{"formula": "Cu2WS4", "case": "sheet, +1% biaxial strain in its plane", "xc": "PET-OMat-S (machine-learned potential)", "min. optical phonon freq. at Γ (imag. as negative) [cm-1]": 90.68}
{"formula": "Sn₂GeSiO₆", "sg": "R3, rhombohedral", "xc": "MACE-MPA-0 (machine-learned potential)", "min. optical phonon freq. at Γ (imag. as negative) [cm-1]": 101.5}
{"formula": "PtNiSi", "sg": "F-43m", "case": "at 2.5 GPa", "xc": "MACE-MPA-0 (machine-learned potential)", "min. optical phonon freq. at Γ (imag. as negative) [cm-1]": 145.2}
{"formula": "Ag₃SBr (silver sulfobromide)", "sg": "R3, rhombohedral", "case": "same cell size and shape as Ag₃SI", "xc": "DFT (r2SCAN)", "min. optical phonon freq. at Γ (imag. as negative) [cm-1]": 30.41}